Task: estimate the PBEsol result for L10 PdPt (remark: without LO-TO splitting).
Answer: highest Γ-point phonon frequency 216 cm-1